DFT results

When the gas-phase ion-pair formation e⁻ + SnH2(OMe2) → SnH2⁻ + Me2O⁺ + e⁻ is calculated with r2SCAN-D4//ωB97X-D3(BJ) (remark: not checked against measurements), the thermochemical threshold energy at 0 K is 8.81 eV.
We ran PBEsol on full-Heusler LiRhGa2 and found that its lattice constant a is 5.9884 Å. Experiment gives LiRhGa2 (Fm-3m) a = 6.007 Å (filled CaF2 type).
We ran ωB97M-V/SMD//B3LYP-D4 with no outer waters on [PtCl2(OH)2(H2O)2] dissolved in water (octahedrally coordinated, singlet spin state) and found that its HOMO energy is -10.293 eV, its LUMO energy (may be a diffuse state) is -1.098 eV, its continuum solvation energy is -132.0 kJ/mol and its dipole moment is 8.32 D.
We ran r2SCAN+rVV10 on polar orthorhombic (Pca21) ZrO2 with Y on 6.25% of the cation sites and compensating vacancies on 1.56% of the O sites ((111) film at -1% biaxial strain, one quasi-random Zr30Y2O63 cell, single domain, axis 1 the long one and 3 along the polarization as counted from fluorite) (remark: not checked against measurements) and found that its piezoelectric constant e33 is -1.67 C/m², its piezoelectric constant e31 is -1.00 C/m², its piezoelectric constant e32 is -1.81 C/m², its piezoelectric constant e15 is -0.12 C/m² and its piezoelectric constant e24 is 0.73 C/m².
We ran r2SCAN on the Zn_Si–Na_i center in diamond cubic Si (in the q = -1 charge state) (remark: such values missed their lab check; one k-point can split like atoms by about 0.3 eV; the frozen core may make Si's shifts 10 to 20% too large) and found that its initial-state Si 2p binding-energy shift from the perfect crystal (mean over 3 atoms 2.3 Å from the defect's centre) is -0.86 eV, its initial-state Si 2p binding-energy shift from the perfect crystal (mean over 3 atoms 3.2 Å from the defect's centre) is -0.12 eV, its initial-state Si 2p binding-energy shift from the perfect crystal (one atom 3.5 Å from the defect's centre) is -1.03 eV, its initial-state Si 2p binding-energy shift from the perfect crystal (mean over 3 atoms 3.7 Å from the defect's centre) is -0.08 eV, its initial-state Si 2p binding-energy shift from the perfect crystal (mean over 2 atoms 4.0 Å from the defect's centre) is -0.38 eV and its initial-state Si 2p binding-energy shift from the perfect crystal (mean over 3 atoms 4.8 Å from the defect's centre) is -0.41 eV.
When gaseous WF3Cl3 (name: trichlorotrifluorotungsten) is calculated with ωB97X-D3(BJ), the zero-point energy is 0.312 eV, the lowest harmonic wavenumber is 94 cm-1 and the highest harmonic wavenumber is 719 cm-1.
We ran HSE06 on the O_i–O_i center in α-quartz SiO2 (P3_221) (charge -1, spin 1/2, about C1 symmetry, nucleus: Si with 5 O at 1.63 to 2.03 Å, 2.03 Å from the atom with the most spin) (remark: the isotropic part lacks core polarization) and found that its isotropic ²⁹Si hyperfine coupling a is 4.67 MHz and its axial ²⁹Si hyperfine coupling b (A∥ = a + 2b) is -0.88 MHz.
When gaseous AlHBr (name: bromohydridoaluminium) is calculated with binary-encounter-Bethe (BEB) theory on Hartree-Fock orbitals with an ωB97M-V threshold (remark: not checked against measurements), the total electron-impact ionization cross section at 70 eV is 7.86 Å², the total electron-impact ionization cross section at 100 eV is 7.16 Å², the total electron-impact ionization cross section at 200 eV is 5.17 Å², the total electron-impact ionization cross section at 500 eV is 2.82 Å² and the total electron-impact ionization cross section at 1000 eV is 1.66 Å².
We ran scalar-relativistic ωB97M-V on a neutral Ru atom interacting with a neutral Sb atom in vacuum (lowest-energy state found, zero impact parameter, as a function of c.m. collision energy) (remark: not checked against measurements) and found that its distance of closest approach (at 1 eV) is 1.948 Å, its distance of closest approach (at 3 eV) is 1.865 Å, its distance of closest approach (at 10 eV) is 1.699 Å, its distance of closest approach (at 30 eV) is 1.489 Å, its distance of closest approach (at 100 eV) is 1.219 Å and its distance of closest approach (at 300 eV) is 0.961 Å.
We ran PBEsol on HSE06 geometries on the mean line of the regular Si atoms inside the amorphous SiO2 on the channel's upper face in a stack of ZrO2/SiO2 (IL)/Si(001) (remark: one small model of the interface; the frozen core made Si's shifts 12% too large in test molecules) and found that its standard deviation over atoms of the initial-state Si 2p shift is 0.22 eV.
We ran ωB97M-V//ωB97X-D3(BJ) on gaseous Al(tBu) (name: (tert-butyl)aluminium) and found that its change in the cation's energy on relaxing from the neutral's geometry is -0.27 eV.
When a neutral Cl atom interacting with a neutral W atom in vacuum (lowest-energy electronic state found) is calculated with scalar-relativistic r2SCAN, the highest occupied orbital energy (0.3 Å apart) is -4.63 eV, the highest occupied orbital energy (0.35 Å apart) is -4.64 eV, the highest occupied orbital energy (0.4 Å apart) is -4.10 eV, the highest occupied orbital energy (0.45 Å apart) is -3.96 eV, the highest occupied orbital energy (0.5 Å apart) is -4.07 eV and the highest occupied orbital energy (0.6 Å apart) is -4.77 eV.
When the CsCl-type RhAl(110) / about 10 Å of melt-quenched TaN / CsCl-type RhAl(110) junction (the lowest in energy of 3 small samples, listed from the bottom up, close-packed rows parallel) is calculated with r2SCAN (remark: a learned potential made the glass), the net Bader charge per area of the lower RhAl is 0.9 e/nm², the net Bader charge per area of the TaN is 1.7 e/nm² and the net Bader charge per area of the upper RhAl is -2.6 e/nm².
We ran CCSD(T)//PBE0-D3(BJ) on the gas-phase reaction Si(CH3)3(OH) → Si(CH3)2(OH) + CH3 (remark: not checked against measurements) and found that its reaction enthalpy at 298 K is 388.7 kJ/mol.
When an unsupported (110) film with a thickness of 1.8 nm, made of cubic Pt (Fm-3m) (thickness 13 ML, temperature 300 K, current direction [1-10]) is calculated with RPBE on rescaled PBEsol geometries (remark: not checked against measurements), the ballistic conductance per width is 42.6 G₀/nm, the ballistic conductance per cross-sectional area is 1.80 ×10¹⁵ S/m², the ratio to the bulk's ballistic conductance per area is 0.896 and the ratio to the bulk's conductivity (at the same constant relaxation time) is 0.732.
When the Ruddlesden–Popper (RP) compound Ca2ZrO4 ((001) thin film, +2% biaxial epitaxial strain, Pbca symmetry) is calculated with r2SCAN+rVV10 (remark: not checked against measurements), the strain energy relative to the stress-free cell is 66.4 meV per formula unit and the mean in-plane stress (positive if tensile) is 4.5 GPa.